Task: estimate the r2SCAN result for the Sr3Bi5O12 (110) surface (space group Ia-3d).
Answer: E_surf 0.13 J/m^2